Computed values

crystal	space group	method	result
MgZrIrGa	F-43m	PET-OMat-S (machine-learned potential)	Hill shear modulus 47.76 GPa; polycrystalline Young's modulus (Hill) 128.3 GPa; second-order elastic constant C11 160.4 GPa; second-order elastic constant C12 125.0 GPa; second-order elastic constant C44 90.34 GPa; Poisson's ratio from the Hill-averaged bulk and shear moduli 0.344
HfTiZrSn	P4mm	GGA-PBEsol	density of states N(E) averaged over approximately E_F ± 0.2 eV 1.333 states/eV per atom; average band velocity magnitude at E_F 2.354 10⁵ m/s; orientationally averaged unscreened plasma frequency 3.609 eV; in-plane Drude plasma frequency 4.070 eV; Drude plasma energy ħω_p along the c axis 2.438 eV; ρ × λ (directional average) 11.38 10⁻¹⁶ Ω m²
Ir2CuAl	Fm-3m	HSEsol	calculated bandgap 0.0 eV
Ga3AlNSb2As	Pm	HSE06	volume 22 A^3/atom
Hf2PdSb3	P-4m2	PET-OMat-S (machine-learned potential)	formation energy per atom -0.5 eV atom⁻¹
In2AlNSb2	P3m1	r²SCAN-L	formation energy per atom 0.0 eV atom⁻¹
ordered Hf0.5Ti0.5O2	I41/amd	PET-OMAD-S (machine-learned potential)	volume 12 A^3/atom
CdIn2Se2Te2	C2	HSE06	electron effective mass 0.15 m_e